At the LAK level, Zr5InPb3 (P6_3/mcm) (r²SCAN geometry) shows a product of bulk resistivity and electron mean free path for current along a, with constant mean free path of 36.9 ×10⁻¹⁶ Ω m², a resistivity–mean free path product for transport along c, constant-λ approximation of 14.8 ×10⁻¹⁶ Ω m² and a ratio λ/⟨σ⟩ of mean free path to direction-averaged conductivity (constant λ) of 24.7 ×10⁻¹⁶ Ω m².
According to r²SCAN, the O_C–N_C complex in 4H-SiC (energetically preferred configuration in each charge state) (remark: the pair may not be bound; not checked against measurements) has a lowest diagonal component of the elastic dipole tensor in its principal axes, for charge state +2 and a Fermi level at the valence band edge (positive if it swells the crystal) of -12.9 eV, a middle eigenvalue of the elastic dipole tensor, charge state +2, EF at the valence band maximum (positive for lattice expansion) of -2.7 eV and a largest elastic dipole eigenvalue at charge +2, Fermi energy at the valence-band maximum (positive if the lattice expands) of 12.3 eV.
According to r2SCAN+rVV10, a slab model of the tetragonal Hf0.5Zr0.5O2 (112) surface (P42/nmc, free-standing, 8 cation layers) (hkl relative to a 3.6 Å × 3.6 Å × 5.2 Å cell, alternating Hf and Zr cation planes, each surface covered with 3 HF per 37 Å² cell) (remark: not checked against measurements; it may have no barrier to the lower form; sensitive to the arrangement of H; only metastable; the k-mesh can miss a band edge) has an average ionization potential of the two surfaces of 7.76 eV, a χ (mean of both faces) of 2.92 eV and a calculated band gap Eg (counting any surface states) of 4.85 eV.
At the r²SCAN level, an N vacancy near the interface of Si3N4 on Si(001) (4.3 Å into the amorphous Si3N4 from interface 2, at a site bonded to 3 Si) (remark: one site in one model; shallow levels aren't counted) shows a stable charge state q for EF = EV (Si) of 1 e and a most stable charge state for a Fermi level at the Si conduction-band edge of 0.00 e.
At the RPBE//r2SCAN+rVV10 level, Cl-adsorbed Si(100) (θ = 5.1 Cl/nm², clean starting surface: p(2×2), buckled dimers) (A = 1.18 nm² per surface cell) (remark: r2SCAN+rVV10 missed its lab check on level shifts) shows a ΔV_vac relative to the unmodified surface, referenced to the bulk-like potential in the slab interior of 0.58 eV.
At the r2SCAN+rVV10 with HSE06 band edges level, the Ru_i defect in 2H-MoS2 (μi = μi(pure element) for every species) (remark: a lower state may be missing; not checked against measurements) shows a formation energy with the Fermi level at midgap of 2.74 eV and a q minimizing the formation energy E_f(q) at EF = Eg/2 above the VBM of 0.00 e.
At the r²SCAN level, the Si_i defect in low quartz (SiO2) (energetically preferred configuration in each charge state) (remark: a doubtful state; depends on the cell's size; not checked against measurements) shows a pressure coefficient of the (+4/+2) transition level relative to the valence band maximum of 57 meV/GPa and a pressure coefficient of EC − ε(+4/+2) of 36 meV/GPa.
At the HSE06 ΔSCF on HSE06+D3(BJ) geometries level, an S atom (bonded to 1 O at 1.53 Å and 3 Mo at 2.37 to 2.39 Å; 1.5 Å from the defect's centre; 1.3 Å into the monolayer MoS2 from the interface) at an O dangling bond (backed by one Al) (charge +1; 0.2 Å into the amorphous Al2O3 from the interface) in a stack of monolayer MoS2 capped with amorphous Al2O3 (remark: atoms' shifts narrowly missed their lab check; one small model of the interface; atoms move off their sites) shows a core-level S 2p binding-energy shift (relative to the mean line inside the monolayer MoS2 without the defect) of 3.07 eV.
At the transition-state theory on optB88-vdW//r2SCAN+rVV10 level, the reaction O-H* + Ru(EtCp)2 → O-Ru(EtCp)* + EtCpH (Ru(EtCp)2 = bis(ethylcyclopentadienyl)ruthenium) on amorphous TiO2 with 4.1 OH per nm² (1.46 nm² cell, gas at 10 Pa) (remark: not checked against measurements; one patch of a glass that a learned potential made) shows an Arrhenius activation energy for product desorption into the gas phase at 250 °C of 1.43 eV and a lg(k_des/s⁻¹) for gaseous product desorption, T = 250 °C of 4.4.
At the optB88-vdW//rev-vdW-DF2 level, the surface reaction RuF5(ads) + AlCl3(ads) → AlCl3F(ads) + RuF4(ads) on Al-terminated RuAl(100) (remark: the same calculation in rev-vdW-DF2 missed its lab check) shows an energy barrier measured from the isolated adsorbed reactants of 0.61 eV.
At the RPBE on rescaled r2SCAN geometries level, Cl_i migration in TiAl3 (I4/mmm) (remark: not checked against measurements) shows a migration barrier for 3D diffusion without ZPE correction of 0.52 eV and a migration energy Em for three-dimensional diffusion including r2SCAN ZPE of 0.50 eV.
At the PBEsol on rescaled r2SCAN geometries level, a free-standing [10-10] NW (diameter 1.15 nm) of Ru (P6_3/mmc) (36-atom repeat unit) (remark: functionals differ widely on its moments) shows a DOS at EF of 1.37 states/(eV atom).
At the HSE level, a Si dangling bond (backed by two O and one Ge) with added H near the interface of SiO2 on Ge(001) (at a depth of 1.1 Å in amorphous SiO2 from interface 2) (remark: one site in one model; a lower structure may be missing; this method missed its lab check) shows a defect passivation energy with chemical potentials set by H2 molecules (Fermi energy at Ge midgap, negative if exothermic) of -0.61 eV.
At the r2SCAN molecular dynamics level, the recoil ejection of Cu from the surface of bare Cu(110) (kick along the outward normal to the Cu atom, which has 7 Cu-Cu bonds to the surface and is outermost, 0.72 nm² cell at 0 K, one trajectory after a recoil of 4.723 eV) shows a Cu rise (t = 14.92 fs) of 0.55 Å, a Cu rise (t = 30.73 fs) of 1.09 Å, a Cu rise (t = 45.58 fs) of 1.53 Å, a Cu rise (t = 66.41 fs) of 2.06 Å, a Cu rise (t = 87.26 fs) of 2.51 Å and a Cu rise (t = 118.49 fs) of 3.03 Å.
At the HSE level, the N_O–Al_Hf complex in baddeleyite-type HfO2 (energetically preferred configuration in each charge state) (remark: not checked against measurements) shows a charge-state transition level (+2/+3) referenced to the VBM of 1.53 eV, a pressure coefficient of the (+3/+2) transition level relative to the valence band maximum of -19 meV/GPa and a pressure coefficient of EC − ε(+3/+2) of 20 meV/GPa.
At the HSE06 (partly with r2SCAN force constants) + T-matrix and Boltzmann transport level, the P_In defect in wurtzite InN (q = +2, defect density 1×10²⁰ cm⁻³, without phonon-carrier scattering) (remark: the same calculation in r2SCAN missed its lab check on dopants that give free carriers; the defect's scattering is probably a little low) shows a 300 K lattice thermal conductivity k⊥c of 59.3 W m-1 K-1 and a κL ∥ c at 300 K of 61.9 W m-1 K-1.
According to PBEsol ΔSCF on r2SCAN+rVV10 geometries, an N atom (in C2H6N; bonded to 2 C, and to 2 Mo of the surface) of the adsorbed product of the step SiMe3(NMe2) → SiMe3* + NMe2* on Mo(110), with half a layer of O in threefold hollows (2×1) (coverage 0.89 per nm²) (remark: its lab check passed, but had no case like this; the product may have lower forms) has a N 1s core-level binding energy (CLBE, Fermi-level reference, aligned to one measured peak) of 398.45 eV.
According to r2SCAN-D4//ωB97X-D3(BJ), the gas-phase dissociative ionization e⁻ + Si(OH)3 → Si(OH)2⁺ + OH + 2 e⁻ (remark: not checked against measurements) has a thermochemical reaction threshold ΔE(0 K) of 12.39 eV.
At the RPBE on rescaled rev-vdW-DF2 geometries level, one Hf atom replacing one Si atom 6.1 Å under the Si-terminated (111) face of CoSi2 (remark: the same calculation in rev-vdW-DF2 missed its lab check on pure metals; the thin clean slab is slightly more stable with its upper planes slid) shows a substitution energy of Hf for Si relative to bulk Hf and bulk Si of 0.43 eV.
According to r²SCAN, a regular Al-O bond near the interface of amorphous Al2O3 on amorphous In3GaZn2O8 (0.0 Å into the amorphous Al2O3 from interface 1, total charge 0, reaction: among the atoms of Al-O + HF, a step that breaks Zn-O, Zn-O, O-H, O-Al and Al-O and forms Ga-O, Zn-O, Zn-O, Zn-O, O-H and Al-O) (remark: one path at one site in one model; a more direct path may be much lower; may include a change elsewhere in the stack; not checked against measurements) has a saddle-point energy relative to the neutral site and HF at infinite separation of 0.33 eV.
According to rev-vdW-DF2 on r2SCAN+rVV10 geometries, one Kr atom in organosilicate glass (SiCOH) with two methyl groups to three Si (modelled as Si27C18O45H54) (at one cell's bottleneck, centred 1.93 Å from the nearest atom of the undisturbed glass, closest contact Kr to H 2.76 Å) (remark: not checked against measurements; the glass is a bond-switching model) has a bottleneck energy of the easiest permeation path through the glass, relative to the permeant in vacuum of 0.12 eV and a percolation barrier for diffusion through the glass, measured from the deepest site of 0.36 eV.
At the r²SCAN level, an O vacancy with added 2 H near the interface of amorphous Al2O3 on amorphous InGa3Zn2O8 (0.4 Å into the amorphous Al2O3 from interface 2) (remark: one site in one model; includes a wider rearrangement of the stack; a lower structure may be missing; the passivant doesn't stay bonded at the defect; an unsure charge correction; not checked against measurements) shows a passivation reaction energy referenced to H2 molecules, with the Fermi level at mid-gap of amorphous InGa3Zn2O8 (negative = exothermic) of -2.18 eV.
According to rev-vdW-DF2, the reaction SiH2SiH2* → 2 SiH2* on Mo/Si-terminated tetragonal MoSi2(110) (remark: this method missed its lab check) has an activation barrier relative to the adsorbed reactant of 0.47 eV.
At the RPBE//rev-vdW-DF2 level, the reaction Ti(CH3CH(CH3)O)2* → Ti(CH3CH(CH3)O)(CH3C(CH3)O)* + H* on N/Ti-terminated TiN(100) (remark: this method puts whole depositions too far uphill) shows an energy of reaction with all species adsorbed separately of 1.38 eV.